Within GGA-PBEsol, Zn2N in Pnnm, orthorhombic is found to have a lowest q = 0 optical phonon frequency ν_opt (minus sign if imaginary) of 67.91 cm^-1.